DFT results

corundum-type Ti2O3 [R-3c] by AM05 (remark: doubtful: it includes the strain energy of another functional's geometry) -> energy of formation -3.01 eV/atom; vs lab value: formation enthalpy = -367 kcal/mol (298 K)
MgCd2ZnSe4 [P-42m], neutral Mg vacancy, 32-atom cell, from the pure elements by PBEsol -> defect formation energy 4.59 eV
Sr2ZrSnO6 [#12], neutral Zr_Sr defect, 30 atoms per supercell, pure elements as reference by TM (remark: doubtful: it includes the strain energy of another functional's geometry) -> defect formation energy 2.41 eV
Bi2Te2Se [P21/m], (010) surface, 4.3 Å film by MACE-MPA-0+D3(BJ) (machine-learned potential) -> surface energy 0.41 J/m2
Heusler Co2MnGa (110) [#225], 4.0 Å thin film by PBEsol -> mean distance to the nearest neighbour 2.389 Å, distance between the film's outermost nuclei 2.471 Å, shortest distance between two atoms 2.365 Å
Ta3NbW5 [#44] by PET-OMat-S (machine-learned potential) -> transverse speed of sound in a polycrystal 2.169 km/s, elastic Debye temperature 282.4 K
Sc4Te4Se (110) [#12], 15.1 Å thin film by r²SCAN -> mean distance to the nearest neighbour 2.763 Å, distance between the film's outermost nuclei 15.22 Å, shortest distance between two atoms 2.557 Å
Hg3Zn3Se2Te4 [Pmm2], neutral Hg vacancy (site 2 of 3), 24-atom cell, from the pure elements by r2SCAN+D3(BJ)-ATM -> defect formation energy 1.07 eV
MgHg2ZnS4 [P3m1], Cu substituting for Hg (site 2 of 2), 1 in 8 by LDA (remark: doubtful: the moment doesn't fit the electron count, so bands are partly filled on this k-mesh) -> net spin moment of the cell 0.555 μB, largest spin moment on one atom 0.136 μB
Ta2CrS6 [#12], 2D sheet, 1-layer slab by r²SCAN -> calculated band gap 0.00 eV
YbNi2Si2 [#69] by r²SCAN -> volume 14.8 Å³/atom
Sc2MnTeO8 [#65], vanadium substitutional on Te, sublattice concentration 1/4 by r2SCAN+rVV10 (remark: doubtful) -> net spin moment of the cell 11.07 μB